Computed values

Calculations on an ordered monolayer of the silanetriol C10H7F17O3Si (O-H* + R-Si(OH)3 → O-Si(OH)2R* + H2O, R = 1H,1H,2H,2H-perfluorodecyl) on 4H-SiC(0001) slab whose top Si atoms each carry one OH (2.44 molecules/nm², 1 per cell) with optB88-vdW on rev-vdW-DF2 geometries (remark: this kind of calculation missed its lab check; on the hexagonally stacked one of this polytype's two terraces; such changes were mostly too negative; the silanes aren't cross-linked; the uncoated slab has two close forms, which differ in work function) yield a change in work function on coating (the step in the vacuum level, with no band bending) of 0.29 eV.